Calculated properties

monoclinic Rb3AlO3(1 1 -1) surface (C2/m, monoclinic) by r²SCAN -> E_surf 0.31 J m-2
monoclinic Cu2ZnGeTe3S (Cm, monoclinic) by HSE -> calculated Eg 0.48 eV